At the PBEsol level, the (010) surface of GeSi2N4 (space group P21/m) (7.4 Å film) shows an electron affinity of 4.89 eV.

At the HSE06@PBE level, the (101̄1) alpha-gallium oxide surface (8.4 Å film) shows an electron affinity of 5.35 eV. In the lab, Ga2O3 (C2/m) shows an electron affinity of 4 eV.

At the PBEsol level, the (010) orthorhombic In3 P1 Sb2 surface (space group Imm2) (6.7 Å film) shows an electron affinity of 4.54 eV.

At the PBEsol level, the (100) perovskite lanthanum indate surface (5.9 Å film) shows an electron affinity of 3.16 eV.

According to PBE+D3(BJ), a thin film exposing the (110) face of Cd1 Te2 Zn1 (about 9 Å thick, with Se for the outermost Te) has an electron affinity of 4.16 eV.

According to PBEsol, the (100) surface of LiBiSeTe (space group Pmn21) (8.9 Å film) has an electron affinity of 4.27 eV.

At the PBEsol level, an ultrathin sheet of Al6 S2 Se3 Te1 (remark: doubtful) shows an electron affinity of 3.98 eV.

According to HSE06+D3(BJ), the (112̄0) trigonal Al1 As1 P1 Tl1 surface (space group P3m1) (10.3 Å film) has an electron affinity of 4.11 eV.

At the rev-vdW-DF2 level, an ultrathin sheet of monoclinic Hf1 Pt1 S2 Se2 (space group Pm) (1 layer) (remark: doubtful) shows an electron affinity of 5.36 eV.

According to HSE06, an ultrathin sheet of monoclinic C2 Fe1 N2 Te2 (space group C2/m) (2 layers) (remark: doubtful) has an electron affinity of 2.84 eV.

According to r2SCAN, the (010) orthorhombic Al1 N5 Sc4 surface (space group Immm) (6.6 Å film) has an electron affinity of 2.95 eV.

At the PBE level, the (112̄0) trigonal Al1 As1 Ga1 N1 surface (space group P3m1) (5.4 Å film) shows an electron affinity of 4.62 eV.

According to PBE+rVV10L, an ultrathin sheet of rhombohedral Bi1 Sb1 Te3 (space group R3m) (2 layers) (remark: doubtful) has an electron affinity of 4.53 eV.

At the PBE level, a (001) film of SrH2 (about 14 Å thick, with Cl for the outermost H) shows an electron affinity of 2.33 eV.

According to PBE, the (001) monoclinic Ca1 Mg1 O4 surface (space group P2₁/c) (10.3 Å film) has an electron affinity of 1.24 eV.

According to HSEsol, an ultrathin sheet of berndtite (tin disulfide) (space group P3̄m1) (2 layers) has an electron affinity of 5.07 eV. In the lab, SnS2 (P-3m1) shows an electron affinity of 4.16 eV (single crystal, 300 K, slight surface contamination, possible band bending, XPS and IPES).

According to LDA, the (010) monoclinic As1 Ga2 P1 surface (space group Cm) (11.7 Å film) has an electron affinity of 4.20 eV.

At the PBEsol level, an ultrathin sheet of Hf1 S3 Se1 Sn1 shows an electron affinity of 6.26 eV.

At the AM05 level, the (11-20) surface of AlH3 (space group R-3c) (4.5 Å film) shows an electron affinity of 3.36 eV.

According to PBEsol, the (100) monoclinic gallium niobate surface (space group C2/m) (11.9 Å film) has an electron affinity of 4.42 eV.

According to PBE, a (10-11) film of NaNbO3 (about 9 Å thick) has an electron affinity of 2.59 eV.

At the PBE level, the (001) surface of rock-salt ZnO (space group Fm-3m) (6.5 Å film) shows an electron affinity of 4.46 eV. As measured, ZnO (P63mc) has an electron affinity of 4.3 eV (n-type).

According to PBE, the (010) surface of Al3PAs2 (space group Cc) (17.9 Å film) has an electron affinity of 4.58 eV.

According to r2SCAN, an ultrathin sheet of Pb2 S1 Se1 has an electron affinity of 2.79 eV.